r2SCAN+U predicts that MgMnInO4 (P4122) has a vibrational Helmholtz energy A_vib at 50 K of 68 meV per atom, a vibrational Helmholtz energy A_vib at 100 K of 67 meV per atom, a vibrational Helmholtz energy A_vib at 200 K of 59 meV per atom, a vibrational Helmholtz energy A_vib at 298 K of 44 meV per atom, a vibrational Helmholtz energy A_vib at 600 K of -37 meV per atom and a vibrational Helmholtz energy A_vib at 1000 K of -200 meV per atom.